Calculated properties

r2SCAN predicts that NiPdZr2 (Amm2) has a colour parameter L* of 77, a CIE 1976 a* coordinate of -1, a CIELAB yellow-blue coordinate b* of 3 and a colour coordinate C* (CIELAB) of 3.